With HSE06 hybrid DFT, we obtain for tetragonal ZnKAs (space group P4/nmm, No. 129) a calculated smallest direct band-gap energy Eg,dir of 0.83 eV.
With r2SCAN meta-GGA, we obtain for Mn6GeSi (space group P4/mmm) a shear modulus of elasticity of 93 GPa and an elastic modulus (E) of 228 GPa.
Calculations on the (102) surface of CuAlSnSe4 (space group I-4) with r2SCAN meta-GGA (remark: may be polar) yield a surface energy of 0.5 J m-2.
Calculations on famatinite (Cu₃SbS₄) with GGA-PBEsol yield a mean specific surface energy of the Wulff polyhedron of 0.353 J m-2, a percentage of total facet area from the dominant form in the equilibrium morphology of 53 %, a flatness of the equilibrium crystal habit of 1.05, an equilibrium crystal shape (ECS) elongation of 1, a sphericity of the equilibrium crystal shape of 0.92 and a ΔEf (5 nm particle) of -0.202 eV per atom.
With r2SCAN meta-GGA, we obtain for orthorhombic HfY₂N (space group Immm, No. 71) a bulk modulus of 87 GPa.
With r2SCAN meta-GGA, we obtain for NaLiO (space group P4/nmm) a shear modulus of elasticity of 48 GPa and an elastic modulus (E) of 117 GPa.
With r²SCAN+rVV10, we obtain for trigonal tungsten hexaazide (W(N₃)₆) (space group P3̄, No. 147) a mass per unit volume of 2.68 g cm⁻³, an energy above the lowest-energy combination of other phases of 672 meV per atom and a cohesive energy of 4.44 eV per atom.
Calculations on cubic Ag₃Mg₅ (space group Im3̄m, No. 229) with r2SCAN meta-GGA yield a net magnetization of 0.0 μB per atom.